Simulation summary

Crystal	Space group	Case	Theory	Remark	Surface energy σ [J m⁻²]
SnS	P4/nmm	(001) surface, 23.0 Å film	LDA	doubtful: it includes the strain energy of another functional's geometry	0.39
CoCu2	P2/m	(001) surface, 12.3 Å film	SevenNet-0 (machine-learned potential)	-	1.52